With BEEF-vdW, we obtain for theta-Al2O3 (uniaxial strain ∥ [100]: +2.4%) an orientationally averaged effective hole mass (harmonic average) of 4.462 m_e, a total energy per atom referenced to zero strain of 3.178 meV atom⁻¹ and a uniaxial stress (tension positive) of 4.612 GPa.

Calculations on tetragonal WO3 (#130) (uniaxial strain ∥ [001]: +0.75%) with PBEsol (remark: doubtful) yield an orientationally averaged effective hole mass (harmonic average) of 1.774 m_e.

With r2SCAN, we obtain for Ba1 O6 Rh1 Sb1 (#163) an orientationally averaged effective hole mass (harmonic average) of 2.433 m_e and a highest spin magnetic moment among all atomic sites of 1.093 μB.

Calculations on SrCaMgPAs (Cmc21) (+2.4% biaxial strain in the (100) plane) with r2SCAN yield an orientationally averaged effective hole mass (harmonic average) of 0.482 m_e, a total energy per atom referenced to zero strain of 7.800 meV atom⁻¹ and a mean in-plane normal stress in the tension-positive convention of 2.022 GPa.

With r2SCAN, we obtain for Cd4Zn2Se5Te (P3m1) an orientationally averaged effective hole mass (harmonic average) of 0.299 m_e.

With r2SCAN, we obtain for Ga1 O3 Sc1 (#15) an orientationally averaged effective hole mass (harmonic average) of 2.301 m_e.

With WC, we obtain for As1 B2 P1 (#160) (under biaxial strain of -2.4% in the (10-10) plane) an orientationally averaged effective hole mass (harmonic average) of 0.253 m_e.

With r2SCAN, we obtain for BiMoN3 (Ama2) (-2% uniaxial strain along [100]) an orientationally averaged effective hole mass (harmonic average) of 0.444 m_e, a total energy per atom referenced to zero strain of 4.040 meV atom⁻¹ and a uniaxial stress (tension positive) of -4.089 GPa.

Calculations on C1 Cu1 N1 (#183) (under biaxial strain of +1.2% in the (11-20) plane) with SCAN+rVV10 yield an orientationally averaged effective hole mass (harmonic average) of 2.113 m_e, a total energy per atom referenced to zero strain of 4.346 meV atom⁻¹ and a mean in-plane normal stress in the tension-positive convention of 4.328 GPa.

Calculations on C6H2Br2N2O (#19) (at 4 gigapascals) with rVV10 (remark: doubtful) yield an orientationally averaged effective hole mass (harmonic average) of 4.631 m_e.

Calculations on H2 S1 Se3 V2 (#8) with TASK yield an orientationally averaged effective hole mass (harmonic average) of 1.250 m_e.

Calculations on K3SbO4 (P-43n) (-4.5% biaxial strain in the (001) plane, other dimensions held) with SCAN (remark: doubtful) yield an orientationally averaged effective hole mass (harmonic average) of 4.731 m_e.

With PBEsol, we obtain for RbKSrCr2O8 (R3m) (+1.5% biaxial strain in the (0001) plane) (remark: doubtful) an orientationally averaged effective hole mass (harmonic average) of 2.882 m_e.

Calculations on Al1 B1 Ga3 P5 (#160) with LDA yield an orientationally averaged effective hole mass (harmonic average) of 0.246 m_e.

Calculations on C4H6O2 (#43) (at 4 gigapascals) with r2SCAN (remark: doubtful) yield an orientationally averaged effective hole mass (harmonic average) of 3.494 m_e.

Calculations on C7H7NO2S4 (P21/c) with HSE06+D3 (remark: doubtful) yield an orientationally averaged effective hole mass (harmonic average) of 4.518 m_e.

With SOGGA11, we obtain for Br2 Ga1 (#12) (at 6 gigapascals) an orientationally averaged effective hole mass (harmonic average) of 0.670 m_e and a median optical transition energy of 6.638 eV.

With GLLB-SC, we obtain for GeSn3O8 (P2/m) an orientationally averaged effective hole mass (harmonic average) of 1.790 m_e.

Calculations on α-tetrathiafulvalene (C6H4S4) (P21/c) (at 0.5 GPa) with r²SCAN+D3(BJ) yield an orientationally averaged effective hole mass (harmonic average) of 1.920 m_e.

With mTASK, we obtain for Na2 Se2 Sr1 (#164) (biaxially strained by +2% in the (11-20) plane, cell otherwise fixed) (remark: doubtful) an orientationally averaged effective hole mass (harmonic average) of 1.072 m_e.

Calculations on C4H10Cl2N10Zn (#15) (at 8 gigapascals) with HISS (remark: doubtful) yield an orientationally averaged effective hole mass (harmonic average) of 3.724 m_e.

Calculations on Al1 As1 Ga1 P1 (#156) with MS2 yield an orientationally averaged effective hole mass (harmonic average) of 0.227 m_e.

With optB86b-vdW, we obtain for rocksalt SrO (biaxially strained by +3% in the (110) plane, cell otherwise fixed) an orientationally averaged effective hole mass (harmonic average) of 0.929 m_e.

With PBEsol, we obtain for Nb1 O7 Pb2 Ta1 (#38) an orientationally averaged effective hole mass (harmonic average) of 2.641 m_e.

Calculations on Ag3AsO3 (R3c) (+1.5% biaxial strain in the (0001) plane, other dimensions held) with r2SCAN yield an orientationally averaged effective hole mass (harmonic average) of 1.113 m_e, a total energy per atom referenced to zero strain of 2.748 meV atom⁻¹ and a mean in-plane normal stress in the tension-positive convention of 2.257 GPa.

With LDA, we obtain for Cs1 Sc1 Te2 (#194) an orientationally averaged effective hole mass (harmonic average) of 0.314 m_e.

Calculations on Al3 Ga3 S6 Se2 Te1 (#8) (under biaxial strain of +3% in the (001) plane) with BLYP+D3(BJ) yield an orientationally averaged effective hole mass (harmonic average) of 0.914 m_e.

Calculations on C10H22MnN4O16P4 (P-1) (at 7.5 GPa) with HSEsol (remark: doubtful) yield an orientationally averaged effective hole mass (harmonic average) of 8.791 m_e.

With WC, we obtain for Li2Ta2SeTe3 (P3m1) (at 4 GPa) an orientationally averaged effective hole mass (harmonic average) of 0.767 m_e.

Calculations on Br2 I1 Sn1 (#12) with TASK yield an orientationally averaged effective hole mass (harmonic average) of 2.606 m_e.

With PBEsol, we obtain for Be2 Hg1 Mg1 Te4 (#160) an orientationally averaged effective hole mass (harmonic average) of 0.231 m_e.

Calculations on Br4 I2 Sn3 (#164) with rev-vdW-DF2 yield an orientationally averaged effective hole mass (harmonic average) of 1.231 m_e.